Simulation summary

According to r2SCAN, the Nb_Hf–C_O pair in monoclinic hafnium oxide (charge -1, on the O site with 4 Hf at 2.14 to 2.25 Å, atom: C with 1 Nb at 1.92 Å and 3 Hf at 2.20 to 2.25 Å, part of the defect) has a net Bader charge on C in the ground state of -1.62 e. According to r2SCAN on r2SCAN+rVV10 geometries, a C atom (in C8H20HfN2; bonded to 2 H, N and C; C-N 1.45 Å, C-C 1.53 Å) of the adsorbed product of the step O-Hf(NEt2)3* + H → O-Hf(NEt2)2* + HNEt2 (earlier: Hf(NEt2)4 binds at O-H and loses NEt2 as HNEt2) on α-cristobalite SiO2(101) with 4.9 single silanols per nm² (coverage 0.61 per nm²) (remark: the product may have lower forms) has a net Bader charge of the carbon atom in the ground state of 0.40 e, a Bader atomic charge q(C) in the core-hole final state, hole charge counted of -0.73 e and a number of electrons gained by the adsorbate on core-hole formation from Bader analysis, which overestimates the charge transfer of 0.15.